First-principles data

* YRhGa3Ge (I4mm), (101) surface: r2SCAN surface formation energy 1.2 J/m^2
* distrontium rhodate (I4₁/acd, No. 142): r2SCAN (remark: the magnetic order is undecided) net magnetic moment μ 0.1 Bohr magnetons per atom
* MoO₄W (P2₁/c, No. 14): r²SCAN+U crystal density 8.11 g/cc, energy above the lowest-energy combination of other phases 38 meV/atom, density of states at the Fermi level 0.08 per eV per atom
* AsSSi (P1̄, No. 2): r²SCAN+D4 cell volume per atom 23 Å3/atom
* Zn5Se4S (P3m1), (11-20) surface: r²SCAN+rVV10 ionization potential (IP) 6.0 eV
* SrPd4Sb2 (P42/mnm), (211) surface: r2SCAN surface formation energy 0.9 J/m^2
* GaLa₂N₃ (C2/c, No. 15): DD-r²SCANH with spin-orbit coupling calculated band gap 2.8 eV
* H-phase AlNTi₂, (101̄0) face: r2SCAN surface formation energy 1.9 J/m^2
* Al5As3Se3 (Pmm2): r2SCAN wavenumber of the strongest IR band 360 cm-1, maximum IR mode intensity 789 km/mol per formula unit, summed intensity of all IR-active modes per unit volume 14.76 km/mol per Å³, strongest IR peak intensity normalized to the sum of all IR intensities 20 %, highest zone-centre vibrational wavenumber excluding the longitudinal-optical (LO) shift 425 cm-1
* C₃N₄Ti₈ (C2/m, No. 12): r2SCAN phonon-limited resistivity at 300 K along the most conductive direction (r2SCAN) 19.70 μΩ-cm
* Nb₂O₈Sr₃ (R3̄m, No. 166): an optimally tuned hybrid (PBE-based, with a spin-orbit correction) calculated optimally tuned hybrid-functional separation between the lowest direct gap and the fundamental gap 0.04 eV
* monoclinic copper germanium sulfide, temperature: 300, mass of: Ge, mass: 160.0: Boltzmann equation in r²SCAN, with Ge's mass set to 160 Tr(κph)/3 at T = 300 K from the phonon Boltzmann equation at the r2SCAN level, with one atomic species assigned a different mass 7.32 W/(m·K), largest principal value of the r2SCAN BTE lattice thermal conductivity tensor at 300 K with the mass of one element artificially altered 7.94 W/(m·K), smallest principal component of the lattice thermal conductivity tensor at 300 K from the Boltzmann transport equation with r²SCAN and a modified mass for one element 6.84 W/(m·K), κL,max/κL,min at 300 K (r²SCAN, BTE, mass of one element modified) 1.16, direction-averaged κL at 300 K without isotope scattering (r2SCAN phonon BTE, modified atomic mass for one element) 7.44 W/(m·K), average phonon linewidth-to-frequency ratio at 300 K from the r2SCAN Boltzmann transport equation with the mass of one element modified 1.88 %